First-principles data

PBE+D3(BJ) predicts that Ga4As3P (P-43m) has a formation energy of -0.34 eV per atom. DFT-PBEsol gives SnSi2GeO8 (C2) ([010] axis strained by +3.6%, remaining dimensions unchanged) a lowest optical phonon at the zone centre (negative if imaginary) of 59.34 cm⁻¹.